Simulation summary

intermetallic Mg7CuPb4 (space group Imm2), middle impurity pair; PBEsol; electronic DOS in a window of about ±0.4 eV centered on the Fermi energy: 0.232 states/eV per atom; pair interaction energy (negative = attractive): 0.069 eV